With DFT (r2SCAN), we obtain for a neutral N interstitial in NbZn2Al (P4/mmm) (32-atom cell) a largest atomic shift in the host crystal of 0.136 Å.